Task: estimate the r²SCAN+rVV10 result for the band of the antisymmetric deformation of CH3 bonded to C (8 modes per cell) at the reacting site after the step O-SiMe3* + [AlMe2(OiPr)]2 → O-Al2Me3(OiPr)2* + SiMe4 (earlier: SiMe3(NMe2) binds at O-H and loses NMe2 as HNMe2) on (101)-oriented alpha-cristobalite SiO2 with 4.9 Q3 Si-OH surface sites per nm² (slab model with a cell area of 1.6 nm²) (remark: such values missed their lab check in r2SCAN+rVV10; the product may have lower forms).
Answer: harmonic vibrational frequency of the band's lowest mode 1468 cm-1 and harmonic wavenumber of the highest mode in the band 1497 cm-1

Task: estimate the binary-encounter-Bethe (BEB) theory on G0W0 levels//ωB97X-D3(BJ) result for gaseous SiF3(OMe) (name: trifluoro(methoxy)silane) (remark: not checked against measurements).
Answer: E(σ_max) for electron-impact ionization 103 eV

Q: What does DFT-HSE06 give for oxygen-site fluorine in zircon (ZrSiO4) (charge 0, spin 1/2, about Cs symmetry, nucleus: Si with 4 O at 1.62 to 1.63 Å, 3.54 Å from the atom with the most spin) (remark: this charge is never the stable one; the isotropic part lacks core polarization)?
A: The A_iso(²⁹Si) is -10.7 MHz and the b(²⁹Si) (A∥ = a + 2b) is -0.70 MHz.

Q: What does HISS give for the C interstitial near the SiO2/4H-SiC(11-20) interface (on the amorphous SiO2 side of interface 2 at 0.7 Å, 1 C + 1 O neighbours in the +2 state and 1 O + 2 Si in the -2 state) (remark: one site in one model; one charge is only metastable; includes a wider rearrangement of the stack; the defect moves or rebonds away from this site; its depth differs with its charge; the same calculation in HSE06 missed its lab check)?
A: The thermodynamic transition level ε(-1/-2) relative to the 4H-SiC valence band maximum is 5.45 eV.

Task: estimate the PBEsol ΔSCF on r²SCAN+rVV10 geometries result for a C atom (bonded to H and 2 C) of intact adsorbed NiCp2 on bare RuAl(110) surface (areal coverage of 1.00 per square nanometer) (remark: its lab check passed, but had no case like this; partly dissociated, with a bond stretched by over 18%).
Answer: binding energy of the C 1s photoemission line (zero at the Fermi level, calibrated using one measured line) 283.64 eV

Task: estimate the G0W0@ωB97X-D3(BJ)//ωB97X-D3(BJ) result for gaseous SbH2(OiPr) (name: dihydrido(isopropoxo)antimony) (remark: not checked against measurements).
Answer: BE of occupied level 8 (levels counted from the highest, degeneracies grouped) 13.8 eV, BE of occupied level 9 (levels counted from the highest, degeneracies grouped) 14.8 eV, BE of occupied level 10 (levels counted from the highest, degeneracies grouped) 15.4 eV, BE of occupied level 11 (levels counted from the highest, degeneracies grouped) 15.9 eV, BE of occupied level 12 (levels counted from the highest, degeneracies grouped) 18.6 eV and BE of occupied level 13 (levels counted from the highest, degeneracies grouped) 19.3 eV

Task: estimate the optB88-vdW//rev-vdW-DF2 result for Al(N(CH3)2)3Cl adsorbed on Al/Cu-terminated θ-CuAl2(101) (remark: the same calculation in rev-vdW-DF2 missed its lab check; the surface itself rearranges).
Answer: E_form (ref. Al(s), CH4(g), NH3(g), HCl(g), H2(g)) 0.52 eV

Task: estimate the HSE06-D3(BJ)//r²SCAN+rVV10 result for the ligand transfer O* + PCl3 → O-PCl2* + Cl*, which hands Cl to a top Y atom (originally bonded to 5 O) on bare bixbyite Y2O3(111) (1.94 nm² cell) (remark: not checked against measurements; the ligand ends on another atom).
Answer: energy of the product relative to the separated reactants -3.89 eV and reaction energy ΔE = E(product) − E(separated reactants), most favorable site found -4.32 eV